Simulation summary

Within DFT-PBE, a (001) slab of rock salt CaSe in Fm-3m (8.9 Å thick film) is found to have a surface energy of 0.4 J/m2. Within PET-OMat-S (machine-learned potential), a (010) slab of Ta₂CSe in Imm2 (4.8 Å thick film) is found to have a surface energy of 1.8 J/m2. The (11-20) surface of Al3BAs4 in R3m (7.7 Å film) was studied in DFT (LDA), where its surface energy equals 0.7 J/m2. Within SevenNet-l3i5 (machine-learned potential), a (11-20) slab of LiIr in P-6m2 (7.9 Å thick film) is found to have a surface energy of 1.9 J/m2. A (10-10) slab of Mn₃Ir in P6₃/mmc (8.8 Å thick film) was studied in PET-OMat-S (machine-learned potential), where its surface energy equals 2.7 J/m2. A (010) slab of Ag₂CuSn in P2₁/m (4.6 Å thick film) was studied in DFT-PBEsol, where its surface energy equals 0.9 J/m2. Within DFT-PBE, a (11-20) slab of K₂Sn₂AsSb in P3m1 (8.7 Å thick film) is found to have a surface energy of 0.3 J/m2. Within DFT (LDA), a (11-20) slab of In₂Ga₂AlAs₅ in R3m (4.2 Å thick film) (remark: doubtful: it includes the strain energy of another functional's geometry) is found to have a surface energy of 0.6 J/m2. Within revPBE+D3(BJ), the (110) surface of SnSiO4 in C2221 (5.3 Å film) (remark: doubtful: it includes the strain energy of another functional's geometry) is found to have a surface energy of 0.5 J/m2. Within DFT-PBE, a (010) slab of Al₆P₂As₃Sb in Cm (18.2 Å thick film) is found to have a surface energy of 0.6 J/m2. Within DFT-PBEsol, the (11-20) surface of InGaNSb in P3m1 (7.7 Å film) is found to have a surface energy of 0.2 J/m2. Within DFT-PBE, a (010) slab of TiSi in Cmmm (16.4 Å thick film) (remark: doubtful: it includes the strain energy of another functional's geometry) is found to have a surface energy of 1.1 J/m2. A (100) slab of Si₃C₂Ge in I-4m2 (9.8 Å thick film) was studied in MACE-MPA-0 (machine-learned potential), where its surface energy equals 1.5 J/m2. A (001) slab of rock salt ZnO (12.8 Å thick film) was studied in DFT-PBEsol, where its surface energy equals 0.8 J/m2. Within DFT-r2SCAN, a (010) slab of TlBS₃ in P2₁/c (17.6 Å thick film) is found to have a surface energy of 0.1 J/m2. Within SevenNet-0 (machine-learned potential), a (100) slab of TiGeSi in C2/c (6.4 Å thick film) is found to have a surface energy of 1.2 J/m2.